Calculated properties

[r2SCAN] YSc2N3 (C2/m), +1% biaxial strain in the (100) plane: strain energy per atom = 3.299 meV per atom, average in-plane stress (σxx + σyy)/2 (tensile > 0) = 4.371 GPa
[PBE] Co3 F8 Zn1 (No. 10), uniaxial [010] strain of +3%: total magnetic moment per atom = 0.8 μ_B/atom
[PBEsol] As1 S1 Se2 Tl3 (No. 8), uniaxial [001] strain of -1.6%: directionally averaged hole effective mass (harmonic mean) = 0.439 m0
[r2SCAN] Al5 Co1 Cu3 (No. 10) (remark: doubtful): atomic volume = 15 Å³ per atom